Computed values

Task: estimate the one-shot HSE06 on r2SCAN+rVV10 orbitals and geometries result for a free-standing (001) film of 6 cation layers cut from antipolar orthorhombic (Pbca) Hf0.5Zr0.5O2 (indexed on a 10.0 × 5.2 × 5.1 Å cell, Hf and Zr in alternate planes, with 5 H2O taken up on each face per 53 Å² cell) (remark: not checked against measurements).
Answer: energy above the monoclinic bulk (space group P21/c), with H2O referenced to the free molecule at 0 K -14.4 meV per cation and bulk energy of the parent phase with respect to monoclinic P21/c bulk 55.1 meV per cation